First-principles data

With DFT-r2SCAN, we obtain for copper oxide (Cu₂O) (#224) (temperature: 300, carriers: electrons, doping: 19) a mobility of electrons at 300 K by AMSET along the second-best axis of 138 cm²/(V s), a share of polar phonons in the pure crystal's scattering of electrons at 300 K of 53 %, a rate at which polar phonons scatter electrons in the pure crystal at 300 K of 7.2 per ps, a mobility with 10¹⁹ electrons per cm³ at 300 K by AMSET of 53 cm²/(V s), a conductivity with 10¹⁹ electrons per cm³ at 300 K by AMSET of 85 S/cm and a peak power factor with electrons at 300 K by AMSET along the best axis of 11.2 μW/(cm K²).

With DFT-r2SCAN, we obtain for gallium aluminum oxide (Ga₃AlO₆) (#146) (temperature: 300, carriers: electrons, doping: 19) a mobility of electrons at 300 K by AMSET along the second-best axis of 292 cm²/(V s), a share of polar phonons in the pure crystal's scattering of electrons at 300 K of 92 %, a rate at which polar phonons scatter electrons in the pure crystal at 300 K of 18.5 per ps, a mobility with 10¹⁹ electrons per cm³ at 300 K by AMSET of 171 cm²/(V s), a conductivity with 10¹⁹ electrons per cm³ at 300 K by AMSET of 274 S/cm and a peak power factor with electrons at 300 K by AMSET along the best axis of 4.2 μW/(cm K²).

With DFT-r2SCAN, we obtain for LiAlC (F-43m) (temperature: 300, carriers: electrons, doping: 19) a mobility of electrons at 300 K by AMSET along the second-best axis of 1004 cm²/(V s), a share of polar phonons in the pure crystal's scattering of electrons at 300 K of 60 %, a rate at which polar phonons scatter electrons in the pure crystal at 300 K of 3.8 per ps, a mobility with 10¹⁹ electrons per cm³ at 300 K by AMSET of 331 cm²/(V s), a conductivity with 10¹⁹ electrons per cm³ at 300 K by AMSET of 530 S/cm and a peak power factor with electrons at 300 K by AMSET along the best axis of 27.7 μW/(cm K²).